Compound & Symmetry & System & expt. & Functional & Remark & Result \\
\hline
MgCdZn$_2$S$_4$ & I$\bar{4}$2m & - & - & PBEsol & - & ε$_s$ 8.6 \\
Ge$_2$Sb$_4$STe$_7$ & Pm & - & - & r2SCAN+rVV10 & - & hole effective mass (harmonic mean over directions) 0.430 m0 \\
SrTaNO$_2$ & I4cm & V$_{\mathrm{N}}^{0}$, 40-atom cell & undoped SrTaNO2 (I4/mcm): band gap = 2.1 eV & HSE06 & doubtful: the moment doesn't fit the electron count, so bands are partly filled on this k-mesh & computed largest eigenvalue gap in the neighborhood of the Fermi level 1.518 eV; computed energy gap between occupied and unoccupied states 0.000 eV; cell spin magnetic moment 2 μ_B; largest local spin magnetic moment μ$_{spin}$ 0.163 μ_B \\
Hf$_2$NbTi$_2$C$_5$ & R$\bar{3}$m & Ag$_{\mathrm{Ti}}$, 1 in 8 & - & r2SCAN+SOC & - & D(E) averaged from about 0.4 eV below to about 0.4 eV above E$_F$ 0.282 states/eV per atom \\
Ag$_5$Cu$_2$Au & Pmm2 & - & - & LDA & doubtful: it includes the strain energy of another functional's geometry & ΔE$_{mix}$ vs. Pmm2 Ag$_5$Cu$_3$ and Pmm2 Ag$_5$Au$_3$ -14.28 meV/atom \\
CoFe$_2$Se$_4$ & C2/m & - & - & PBEsol+DMFT & - & max. long-lived d moment (PM state) 0.840 μ_B; max. d-shell μ$_{inst}$ 1.890 μ_B; quasiparticle mass enhancement 1/Z 1.873 \\
CrB-type LaGa & Cmcm & (100) surface, 8.9 Å film & - & MS-PBEl & - & computed energy band gap 0.00 eV \\
NbRh$_2$Al & P4/mmm & (110) facet, 8.1 Å film & - & TM & - & computed energy band gap 0.00 eV \\
Ru4PdSi5 & P4/mmm & (101) surface, 11.4 Å film & - & PET-OMat-S (machine-learned potential) & - & surface formation energy 1.94 J/m² \\
Rb$_2$AgVSe$_4$ & Fddd & W$_{\mathrm{V}}$, 1 in 4 & - & PBEsol & - & computed largest eigenvalue gap in the neighborhood of the Fermi level 0.934 eV; computed energy gap between occupied and unoccupied states 0.000 eV \\
HfMoCr$_4$ & F$\bar{4}$3m & - & - & PBEsol & - & D(E) averaged from about 0.4 eV below to about 0.4 eV above E$_F$ 1.092 states/eV per atom \\
SnGeSb$_4$Te$_8$ & C2/m & two-dimensional structure, 2 layers & - & HSE06@PBE & - & computed energy band gap 0.68 eV \\